Computed values

Calculations on W3CrB4 (Imm2) (-1.5% uniaxial strain along [100]) with r²SCAN yield a volume of 9.8 Å³ per atom.
With PET-MAD-S 1.6 (machine-learned potential), we obtain for BaPdBi2 (Cmcm) a bulk modulus of 51 GPa.
With PET-OMat-S (machine-learned potential), we obtain for LiMgSeH (R-3m) an elastic constant C44 of 12.87 GPa, a Poisson's ratio (Hill average) of 0.338, a longitudinal speed of sound in a polycrystal of 4.088 km/s, a transverse speed of sound in a polycrystal of 2.022 km/s and an elastic Debye temperature of 254.9 K.
With PET-MAD-S 1.6 (machine-learned potential), we obtain for Al5P2AsSb2 (R3m) (R3m order with 43% unlike pairs) an energy relative to the R3m order with 29% unlike pairs of 5.487 meV/atom.